Crystal & Space group & System & Theory & Result \\
\hline
LiGaGeO4 & I-4 & - & MACE-MPA-0 (machine-learned potential) & lowest q = 0 optical phonon frequency ν$_{opt}$ (minus sign if imaginary) 196.2 cm-1 \\
Cs$_2$Li$_4$MoO$_6$ & P-3m1 & - & DFT-HSE06 & heat of formation -1.78 eV atom⁻¹ \\
CaAl$_2$Te$_4$ & P-42m & - & DFT-HSE06 & calculated minimum direct energy gap 2.213 eV; G$_{VRH}$ 5.95 GPa; VRH Young's modulus 16.67 GPa; C11 37.98 GPa; C12 32.93 GPa; C13 17.62 GPa \\
Y$_2$OsPt$_3$Si$_4$ & P-4m2 & +2.4% biaxial strain parallel to (001), zero out-of-plane strain & vdW-DF & calculated bandgap 0.00 eV \\
SrTlO$_6$I & P312 & - & DFT-PBEsol & mean atomic volume 15.3 Å^3/atom \\
HfZrVN2 & Cm & - & MACE-MPA-0 (machine-learned potential) & mean atomic volume 12.9 Å^3/atom \\
PuSe & Pm-3m & - & DFT (LDA) & net magnetic moment μ 2.84 μB/atom \\
Ba$_2$CaRuSe$_6$ & I4/m & +1.2% (001) biaxial strain & SevenNet-0 (machine-learned potential) & ΔE vs. the undeformed cell 2.442 meV per atom; direction-averaged in-plane stress σ$_{ip}$ (positive for tension) 1.125 GPa \\